DFT results

Within HSE06 ΔSCF on r2SCAN+rVV10 geometries, an Al atom (bonded to 3 C, and to O of the surface) of intact adsorbed AlMe3 on Al$_{2}$O$_{3}$ (amorphous, 7.2 surface OH per nm²) (θ = 0.90 nm⁻²) (remark: its lab check passed, but had no case like this; one small patch, and a learned potential made the glass; the surface is metastable, as it has a lower form; its calibration, in a metal, may not carry over; at best metastable, as a reacted form is lower; a bond of the surface opens) is found to have an E$_{B}$(Al 2p3/2) (adsorbate-free surface E$_{vac}$ = 0, calibrated to one experimental line) of 76.92 eV.